DFT results

Compound  Case  Functional  Remark  Nearest-neighbour Al–Co spacing (minimum) [angstrom]  Nearest-neighbour Al–Si spacing (minimum) [angstrom]  Bader partial charge on the Al solute [e]  GB expansion along the plane normal, referenced to the clean GB [angstrom]
Al substituting for Co at the Σ3 (112)[1-10] symmetric tilt grain boundary in fluorite CoSi2  2.89 solute atoms per nm²  r2SCAN  the solute changed the boundary's structure  2.32  2.48  1.98  0.18